DFT results

| Formula | Symmetry | Case | Functional | Remark | Result |
|---|---|---|---|---|---|
| Al$_{2}$GaCu$_{5}$ | I4/mmm | - | PET-OMAD-S (machine-learned potential) | - | volume per atom 12 Å³ per atom |
| TaMo5W3 | Imm2 | - | GGA-PBEsol | - | density of states within about 0.4 eV of the Fermi energy 0.484 states/eV per atom; formation energy referenced to the I4/mmm phases of TaW$_{8}$ and TaMo$_{8}$ -1.251 meV atom⁻¹ |
| WUB$_{4}$ | Cmmm | - | r2SCAN meta-GGA | doubtful | volume per atom 11 Å³ per atom |
| AlGa$_{3}$Pt$_{4}$Ca$_{2}$ | P$\bar{4}$m2 | neutral platinum vacancy (site 3 of 3), 30-atom cell, μ$_{i}$ = μ$_{i}$(pure element) | r2SCAN+SOC | doubtful: it includes the strain energy of another functional's geometry | formation energy 2.8 eV |
| ordered W$_{0.5}$Mo$_{4.5}$Ge$_{3}$ | C2 | neutral nitrogen interstitial defect, 32-atom simulation cell | r2SCAN+SOC | - | density of states within about 0.4 eV of the Fermi energy 0.662 states/eV per atom |
| Y$_{8}$CP$_{3}$S$_{4}$ | R$\bar{3}$m | bismuth at the yttrium position (next to 1 C, 2 P and 3 S), 1 out of 16 | GGA-PBEsol | - | substitution energy E$_{sub}$ 4.0 eV |
| Hf6Zr2N | Fm-3m | neutral Zr vacancy, 36-atom cell, from the pure elements | GGA-PBEsol | doubtful | formation energy 2.7 eV |
| GeBi$_{2}$Te$_{4}$ | R$\bar{3}$m | palladium at the germanium position, 1 out of 4 | rVV10 | doubtful: the moment doesn't fit the electron count, so bands are partly filled on this k-mesh | net μ$_{spin}$ per cell 0.551 μ_B; largest on-site spin moment 0.166 μ_B |
| PtPdLu$_{2}$Si$_{2}$ | Pc | - | PET-MAD-S 1.6 (machine-learned potential) | - | transverse acoustic velocity v$_{T}$ in polycrystalline form 1.849 km/s; θ$_{D}$ from the mean sound velocity 232.5 K |
| SnGe11 | C222 | - | r2SCAN meta-GGA | - | a 5.752 angstrom; unit-cell edge length b 17.25 angstrom; c 5.755 angstrom |
| Hf$_{3}$Se$_{4}$ | C2/m | (110) surface, slab thickness = 13.7 Å | SCAN+rVV10 | doubtful: it includes the strain energy of another functional's geometry | specific surface energy 1.0 J/m² |
| InCdTlBr$_{6}$ | P312 | (11$\bar{2}$0) surface, slab thickness = 3.5 Å | DFT-LDA | doubtful: it includes the strain energy of another functional's geometry | specific surface energy 0.2 J/m² |
| Al$_{4}$Cu$_{2}$Co | R$\bar{3}$m | (11$\bar{2}$0) surface, slab thickness = 6.9 Å | r2SCAN meta-GGA | - | total magnetic moment per atom 0.2 μB/atom |
| AlGa$_{6}$N$_{7}$ | R3m | - | HSE06 hybrid DFT | - | theoretical largest spacing between adjacent energy levels near the Fermi level 3.235 eV; theoretical energy separation between the highest filled and lowest empty states 3.235 eV |
| Ti6Ru5Ir | Immm | Hf substituting for Ti (next to 2 Ir and 6 Ru), 1 in 12 | PET-OMat-S (machine-learned potential) | - | substitution energy E$_{sub}$ 0.2 eV |
| RhYGe | Pnma | neutral germanium-on-rhodium antisite defect, 24-atom cell, μ$_{i}$ = μ$_{i}$(pure element) | SOGGA11 | doubtful: it includes the strain energy of another functional's geometry | formation energy 1.2 eV |
| TiZr$_{2}$GeO$_{8}$ | Cmmm | nitrogen at the oxygen position (next to 1 Ge and 2 Zr), 1 out of 32 | GGA-PBEsol | - | net μ$_{spin}$ per cell 1 μ_B; largest on-site spin moment 0.578 μ_B |
| Co$_{8}$TaTi$_{3}$ | P$\bar{4}$m2 | - | PBEsol+DMFT | - | long-time d-shell moment in the paramagnet (maximum over sites) 0.225 μ_B; largest equal-time local magnetic moment of any d shell 1.634 μ_B |
| ZnPd$_{3}$O$_{6}$ | Cmmm | neutral palladium vacancy (4-fold site), 40-atom simulation cell | r2SCAN+D3(BJ) | - | net μ$_{spin}$ per cell 2 μ_B; largest on-site spin moment 0.340 μ_B |
| PtZrGe | P6$_{3}$mc | - | r2SCAN meta-GGA | - | a 4.297 angstrom; c 6.746 angstrom |
| AuCu2Zn | Pmmm | (110) surface, 8.7 Å film | r2SCAN meta-GGA | - | work function φ 4.9 eV |
| CuAl2Se3I | Cm | (010) surface, 3.9 Å film | GGA-PBEsol | - | specific surface energy 0.4 J/m² |
| Al$_{3}$As$_{2}$Sb | Pm | neutral antimony vacancy (site 1 of 2), 48-atom simulation cell | mTASK | - | net μ$_{spin}$ per cell 1.02 μ_B; largest on-site spin moment 0.178 μ_B |
| RuIr4 | I4/m | (100) surface, 9.0 Å film | GGA-PBEsol | - | specific surface energy 3.7 J/m² |